VC (space group Fm-3m), F migration by the interstitial mechanism, at rest F takes a site of C and pushes that atom out, at the highest saddle for diffusion in three dimensions, F next to 2 V, host C displaced off the lattice sites | r2SCAN (remark: run without spin, though r2SCAN would give the crystal moments) | Bader charge of F: -0.81 e | Bader volume of F: 9.0 Å³